Simulation summary

compound & case & theory & remark & result \\
\hline
otherwise H-terminated Ge(001)-(2×1) with one Sb atom as the dimer partner of the first atom & reaction Cl* + H* → HCl(g) (recombinative desorption) at neighbouring atoms of two dimers in one row (Ge-Cl and Ge-H), no Sb–H bond, A = 2.56 nm² & r²SCAN+rVV10 & not checked against measurements & energy of reaction to the separated products 2.33 eV \\
elementary step cyclo[CH(O)CH2CH2CHCHCH2CH2CH]* → cyclo[CCH2CH2CH(O)CHCH2CH2CH]* + H* on the Rh(211) surface & - & RPBE//rev-vdW-DF2 & not checked against measurements & reaction energy at infinite separation of the adsorbed species -0.21 eV \\
*TiF4 + *AlI2 → *AlFI2 + *TiF3 on Al-terminated Al3Ti(110) & - & r²SCAN+rVV10//rev-vdW-DF2 & this method puts whole depositions too far uphill; may include the slab's own magnetism & reaction energy at infinite separation of the adsorbed species 0.40 eV \\
surface reaction CHNC(CH3)NC* + O* ⟶ CNC(CH3)NC* + OH* on the Ru(10-15) slab & - & rev-vdW-DF2 & not checked against measurements & reaction energy at infinite separation of the adsorbed species -0.06 eV \\
the reaction BHOC(CF3)(CHC(CF3)(O))* → hfac* + BH* on Ir(211) & hfac: hexafluoroacetylacetonate & rev-vdW-DF2 & not checked against measurements & reaction energy at infinite separation of the adsorbed species -0.32 eV \\
SiCl2I2(a) → SiCl2I(a) + I(a) on the Si-terminated (10-12) face of TaSi2 & - & r²SCAN+rVV10//rev-vdW-DF2 & not checked against measurements; the surface itself rearranges & reaction energy at infinite separation of the adsorbed species -1.66 eV \\
the reaction H2* → 2 H* on Si-terminated Mo3Si(110) & - & r²SCAN+rVV10//rev-vdW-DF2 & not checked against measurements & reaction energy at infinite separation of the adsorbed species 0.16 eV \\
H loss from cyclo[CH(SiH2)CHCHCHCH]* to the surface, giving cyclo[CH(SiH)CHCHCHCH]* + H*, on Co/Si-terminated CoSi2(110) & - & r²SCAN+rVV10//rev-vdW-DF2 & not checked against measurements & reaction energy at infinite separation of the adsorbed species -0.10 eV \\